Computed values

Crystal & Symmetry & System & Method & Remark & Result \\
\hline
reaction Ir(EtCp)(cod)* → Ir(cyclo[C(CHCH3)CHCHCHCH])(cod)* + H* on Ir(111) precovered with 0.6 (EtCp) per nm² & - & 1.61 nm² cell, cod: 1,5-cyclooctadiene & r2SCAN+rVV10//rev-vdW-DF2 & the same calculation in rev-vdW-DF2 missed its lab check on clean surfaces' barriers; it binds differently on the clean surface & transition-state destabilization relative to the clean surface, both energies referenced to the gas (positive = less stable) 0.34 eV \\
GaN (wurtzite), Ca content 8.33% and Ti content 8.33% of cation sites & - & 0 GPa, one Ga40Ca4Ti4N48 quasirandom supercell, lowest of the unconstrained ferroelectric switching paths found, 48 formula units & HSE06 on r2SCAN+rVV10 geometries & - & calculated band gap (at the transition state) 2.92 eV \\
baddeleyite-type HfO2 & - & ruthenium in an interstitial position, charge +3, spin 1/2, about Ci symmetry, nucleus: Hf with 7 O at 2.03 to 2.28 Å and 1 Ru at 2.58 Å, 2.58 Å from the atom with the most spin, mean of 2 alike & PBEsol on HSE06 geometries & - & spin density integrated over the atom's Voronoi cell -0.004 electrons \\
hexagonal Ti2AlC & #194 & one O atom captured by the Al monovacancy, vacancy creation plus O insertion beside 3 Ti, H2O dissociating to supply O and give off H2, removed Al at the pure element's chemical potential & PBEsol on rescaled r2SCAN geometries & not checked against measurements & dissolution energy neglecting zero-point vibrations 1.26 eV; solution energy including r2SCAN zero-point energy 1.04 eV \\